Calculated properties

Compound	Space group	Theory	Remark	Energy of mixing ΔE_mix (reference states: V5Ag and V5Cu, both in space group Cmmm) [meV atom⁻¹]
V10CuAg	C2/m	HSE12	doubtful: the cell and its end members may not have kept one structure	5.836